When NaPuSiS4 [P-1] is calculated with r2SCAN, the plutonium site moment is 4.75 μ_B.
When PuB4O8 [C2/c, No. 15] is calculated with r2SCAN, the plutonium site moment is 3.63 μ_B.
When K4CePu3S8 [R-3m, No. 166] is calculated with r2SCAN+rVV10, the cerium site moment is 0.99 μ_B and the plutonium site moment is 4.75 μ_B.
When WRuPt4 [C2/m] is calculated with r2SCAN, the ruthenium site moment is 0.61 μ_B.
When CuCd(SeO3)2 [P21/c] is calculated with r2SCAN+U, the copper site moment is 0.71 μ_B.
We ran r2SCAN+U on Mn2CrO6 [P-31m] and found that its chromium site moment is 2.08 μ_B and its oxygen site moment is -0.12 μ_B.
When CsMgPuF6 [Imma] is calculated with r2SCAN+U, the plutonium site moment is 4.42 μ_B.
When NaEuCu2F8 [I422, No. 97] is calculated with r2SCAN+U, the europium site moment is 5.92 μ_B, the copper site moment is 0.79 μ_B and the fluorine site moment is 0.04 μ_B.
We ran r2SCAN+U+rVV10 on Tl2CrCl4 [I4/mmm, No. 139] and found that its chromium site moment is 3.49 μ_B.
We ran r2SCAN+rVV10 on Tl9GdSe6 [I4/m] and found that its gadolinium site moment is 6.99 μ_B.
When TaFe2Pt8 [C2/m, No. 12] is calculated with r2SCAN, the tantalum site moment is -0.08 μ_B and the iron site moment is 3.44 μ_B.
We ran r2SCAN on Ni2CoGe [I4/mmm, No. 139] and found that its cobalt site moment is 1.75 μ_B.